Simulation summary

rhombohedral BaMgS2O8 (No. 148) | PET-MAD-S 1.6+D3(BJ) (machine-learned potential) | elastic constant C44: 45.98 GPa | ν_VRH: 0.243 | longitudinal sound speed in the polycrystalline material: 5.413 km/s | isotropic aggregate VS: 3.152 km/s | Debye temperature from elastic wave velocities: 449.3 K
trigonal Ti5VCN5 (No. 156) | SevenNet-0 (machine-learned potential) | elastic constant C44: 143.8 GPa | ν_VRH: 0.300 | longitudinal sound speed in the polycrystalline material: 8.904 km/s | isotropic aggregate VS: 4.755 km/s | Debye temperature from elastic wave velocities: 742.8 K
rhombohedral Zn2In3AlO8 (No. 166) | PET-OMAD-S (machine-learned potential) | elastic constant C44: 61.52 GPa | ν_VRH: 0.316 | longitudinal sound speed in the polycrystalline material: 6.157 km/s | isotropic aggregate VS: 3.194 km/s | Debye temperature from elastic wave velocities: 466.1 K
trigonal MgHg2Zn5S8 (No. 156) | PET-OMAD-S+D3(BJ) (machine-learned potential) | elastic constant C44: 21.17 GPa | ν_VRH: 0.348 | longitudinal sound speed in the polycrystalline material: 4.523 km/s | isotropic aggregate VS: 2.183 km/s | Debye temperature from elastic wave velocities: 267.4 K
tetragonal Ti3In2Al (No. 123) | MACE-MPA-0 (machine-learned potential) | elastic constant C44: 91.14 GPa | ν_VRH: 0.259 | longitudinal sound speed in the polycrystalline material: 5.494 km/s | isotropic aggregate VS: 3.132 km/s | Debye temperature from elastic wave velocities: 394.9 K
tetragonal Cd2Zn3Te5 (No. 119) | MACE-MPA-0 (machine-learned potential) | elastic constant C44: 22.07 GPa | ν_VRH: 0.327 | longitudinal sound speed in the polycrystalline material: 3.376 km/s | isotropic aggregate VS: 1.711 km/s | Debye temperature from elastic wave velocities: 179.0 K
tetragonal CaLaLuZn (No. 139) | PET-OMat-S (machine-learned potential) | elastic constant C44: 21.09 GPa | ν_VRH: 0.246 | longitudinal sound speed in the polycrystalline material: 3.147 km/s | isotropic aggregate VS: 1.827 km/s | Debye temperature from elastic wave velocities: 192.0 K
cubic HfRe (No. 221) | AM05 | elastic constant C44: 82.99 GPa | ν_VRH: 0.328 | longitudinal sound speed in the polycrystalline material: 4.364 km/s | isotropic aggregate VS: 2.208 km/s | Debye temperature from elastic wave velocities: 286.7 K
tetragonal BaSrNi2Si2 (No. 99) | MACE-MPA-0 (machine-learned potential) | elastic constant C44: 9.84 GPa | ν_VRH: 0.241 | longitudinal sound speed in the polycrystalline material: 3.143 km/s | isotropic aggregate VS: 1.835 km/s | Debye temperature from elastic wave velocities: 206.9 K
rhombohedral Zr2AgAl3 (No. 166) | EAM (force field) | elastic constant C44: 30.95 GPa | ν_VRH: 0.372 | longitudinal sound speed in the polycrystalline material: 5.301 km/s | isotropic aggregate VS: 2.393 km/s | Debye temperature from elastic wave velocities: 303.4 K
trigonal Y3IrAg2 (No. 164) | PET-OMAD-S (machine-learned potential) | elastic constant C44: 34.09 GPa | ν_VRH: 0.331 | longitudinal sound speed in the polycrystalline material: 3.978 km/s | isotropic aggregate VS: 2.000 km/s | Debye temperature from elastic wave velocities: 240.4 K
tetragonal Mg3CuAg2 (No. 123) | PET-MAD-S 1.6 (machine-learned potential) | elastic constant C44: 57.31 GPa | ν_VRH: 0.308 | longitudinal sound speed in the polycrystalline material: 4.413 km/s | isotropic aggregate VS: 2.323 km/s | Debye temperature from elastic wave velocities: 300.5 K
tetragonal HfAu4Al3 (No. 123) | PET-OMat-S (machine-learned potential) | elastic constant C44: 31.65 GPa | ν_VRH: 0.418 | longitudinal sound speed in the polycrystalline material: 3.459 km/s | isotropic aggregate VS: 1.301 km/s | Debye temperature from elastic wave velocities: 170.0 K
RbAu3Te2 (P-3m1) | PET-MAD-S 1.6+D3(BJ) (machine-learned potential) | elastic constant C44: 18.42 GPa | ν_VRH: 0.335 | longitudinal sound speed in the polycrystalline material: 1.771 km/s | isotropic aggregate VS: 0.883 km/s | Debye temperature from elastic wave velocities: 92.80 K
trigonal KLi5Bi2 (No. 156) | PBEsol | elastic constant C44: 6.95 GPa | ν_VRH: 0.217 | longitudinal sound speed in the polycrystalline material: 2.944 km/s | isotropic aggregate VS: 1.769 km/s | Debye temperature from elastic wave velocities: 197.9 K
hexagonal BaPdP (No. 194) | PET-MAD-S 1.6 (machine-learned potential) | elastic constant C44: 31.32 GPa | ν_VRH: 0.319 | longitudinal sound speed in the polycrystalline material: 4.167 km/s | isotropic aggregate VS: 2.151 km/s | Debye temperature from elastic wave velocities: 247.6 K
tetragonal TaNbRu4Ir2 (No. 139) | SevenNet-0 (machine-learned potential) | elastic constant C44: 55.63 GPa | ν_VRH: 0.414 | longitudinal sound speed in the polycrystalline material: 4.929 km/s | isotropic aggregate VS: 1.892 km/s | Debye temperature from elastic wave velocities: 259.1 K
rhombohedral Cd3ZnSe2Te2 (No. 160) | Stillinger-Weber (force field) | elastic constant C44: 21.99 GPa | ν_VRH: 0.290 | longitudinal sound speed in the polycrystalline material: 3.763 km/s | isotropic aggregate VS: 2.048 km/s | Debye temperature from elastic wave velocities: 220.5 K
BeZnGe2As4 (I-42m) | PET-OMat-S (machine-learned potential) | elastic constant C44: 56.06 GPa | ν_VRH: 0.223 | longitudinal sound speed in the polycrystalline material: 4.925 km/s | isotropic aggregate VS: 2.941 km/s | Debye temperature from elastic wave velocities: 346.8 K
tetragonal NbRh3Cd2 (No. 123) | PBEsol | elastic constant C44: 79.25 GPa | ν_VRH: 0.348 | longitudinal sound speed in the polycrystalline material: 4.861 km/s | isotropic aggregate VS: 2.349 km/s | Debye temperature from elastic wave velocities: 312.6 K
hexagonal Lu2O2S (No. 194) | PET-OMat-S+D3(BJ) (machine-learned potential) | elastic constant C44: 82.08 GPa | ν_VRH: 0.276 | longitudinal sound speed in the polycrystalline material: 5.076 km/s | isotropic aggregate VS: 2.824 km/s | Debye temperature from elastic wave velocities: 379.2 K
hexagonal YHf2Al6 (No. 191) | MACE-MPA-0 (machine-learned potential) | elastic constant C44: 97.38 GPa | ν_VRH: 0.198 | longitudinal sound speed in the polycrystalline material: 5.706 km/s | isotropic aggregate VS: 3.503 km/s | Debye temperature from elastic wave velocities: 437.2 K
In3GaN2As2 (P3m1) | PET-MAD-S 1.6 (machine-learned potential) | elastic constant C44: 34.11 GPa | ν_VRH: 0.303 | Vickers hardness HV from an empirical formula: 5.927 GPa | longitudinal sound speed in the polycrystalline material: 4.769 km/s | isotropic aggregate VS: 2.534 km/s | Debye temperature from elastic wave velocities: 310.0 K
tetragonal Ca2La4Hf2ON (No. 139) | PET-OMat-S (machine-learned potential) | elastic constant C44: 39.50 GPa | ν_VRH: 0.259 | longitudinal sound speed in the polycrystalline material: 3.861 km/s | isotropic aggregate VS: 2.202 km/s | Debye temperature from elastic wave velocities: 247.9 K
tetragonal SrInAlSe4 (No. 125) | PET-MAD-S 1.6 (machine-learned potential) | elastic constant C44: 15.43 GPa | highest phonon frequency at q = 0 for the cell used in the calculation: 387.2 cm^-1 | ν_VRH: 0.264 | longitudinal sound speed in the polycrystalline material: 3.525 km/s | isotropic aggregate VS: 1.997 km/s | Debye temperature from elastic wave velocities: 215.4 K
tetragonal LiAg4H5 (No. 87) | SevenNet-l3i5 (machine-learned potential) | elastic constant C44: 24.11 GPa | ν_VRH: 0.408 | longitudinal sound speed in the polycrystalline material: 3.660 km/s | isotropic aggregate VS: 1.444 km/s | Debye temperature from elastic wave velocities: 220.6 K
cubic CaLaAgCu (No. 216) | PBEsol | elastic constant C44: 25.75 GPa | ν_VRH: 0.314 | longitudinal sound speed in the polycrystalline material: 3.705 km/s | isotropic aggregate VS: 1.931 km/s | Debye temperature from elastic wave velocities: 223.6 K
tetragonal KAlGeO4 (No. 82) | SevenNet-0+D3(BJ) (machine-learned potential) | elastic constant C44: 12.03 GPa | ν_VRH: 0.336 | longitudinal sound speed in the polycrystalline material: 5.060 km/s | isotropic aggregate VS: 2.516 km/s | Debye temperature from elastic wave velocities: 332.6 K
tetragonal Cu4ZrS4 (No. 121) | MACE-MPA-0 (machine-learned potential) | elastic constant C44: 33.89 GPa | ν_VRH: 0.280 | longitudinal sound speed in the polycrystalline material: 4.993 km/s | isotropic aggregate VS: 2.761 km/s | Debye temperature from elastic wave velocities: 345.2 K
rhombohedral BiAuTe2 (No. 166) | PET-OMat-S (machine-learned potential) | elastic constant C44: 6.06 GPa | ν_VRH: 0.380
BeZn3S3Se (R3m) | PET-OMat-S+D3(BJ) (machine-learned potential) | elastic constant C44: 33.30 GPa | ν_VRH: 0.291 | longitudinal sound speed in the polycrystalline material: 5.484 km/s | isotropic aggregate VS: 2.976 km/s | Debye temperature from elastic wave velocities: 372.5 K
tetragonal TiMo2Sb (No. 131) | SevenNet-0 (machine-learned potential) | elastic constant C44: 40.73 GPa | ν_VRH: 0.371 | longitudinal sound speed in the polycrystalline material: 5.597 km/s | isotropic aggregate VS: 2.536 km/s | Debye temperature from elastic wave velocities: 333.5 K